First-principles data

hexagonal InSnSb (space group P6_3mc, #186) / PBEsol / formation energy per atom 0.0 eV per atom
tetragonal SrGaBS4 (space group P4/nbm, #125) / r2SCAN / formation energy per atom -1.2 eV per atom
monoclinic Zn2Sn2AsSb3 (space group C2, #5) / r2SCAN / formation energy per atom -0.1 eV per atom
MgCd2Se2Te (space group Cmc21) / PBEsol / formation energy per atom -0.7 eV per atom
hexagonal ZrAgAl (space group P-6m2, #187) / BLYP / formation energy per atom -0.3 eV per atom
orthorhombic GaInS3 (space group Cmc2_1, #36) / optB88-vdW / formation energy per atom -0.8 eV per atom
tetragonal Ba3Fe2S6 (space group I4/mmm, #139) / HSE06 (remark: not the ground state) / formation energy per atom -1.5 eV per atom
orthorhombic Rb2PdF3Br (space group Amm2, #38) / r2SCAN / formation energy per atom -2.2 eV per atom
Pt2Mo-type VNi2 / LDA (remark: doubtful: it includes the strain energy of another functional's geometry) / formation energy per atom -0.3 eV per atom
rhombohedral Sc4Pt3 (space group R-3m, #166) / SevenNet-l3i5 (machine-learned potential) / formation energy per atom -1.1 eV per atom
Lu4SnC2P (space group P-6m2) / r2SCAN / formation energy per atom -0.9 eV per atom
tetragonal PbCaF4 (space group P4/mmm, #123) / SCAN+rVV10 / formation energy per atom -3.4 eV per atom
trigonal RaMgPH (space group P3m1, #156) / r2SCAN / formation energy per atom -0.9 eV per atom
monoclinic Li2GeSeTe (space group P2_1/m, #11) / PBEsol / formation energy per atom -0.7 eV per atom
Nb2VZn (space group P4/mmm) / HSE06 / formation energy per atom 0.0 eV per atom
rhombohedral BaNiGa2 (space group R-3m, #166) / HSE06 (remark: doubtful: it includes the strain energy of another functional's geometry) / formation energy per atom -0.4 eV per atom